Simulation summary

Crystal	Space group	System	Theory	Theoretical bandgap [eV]
tetragonal Sb4AlP4As	I-4m2	lattice parameters set to In4AlP4As values	HSE	0.00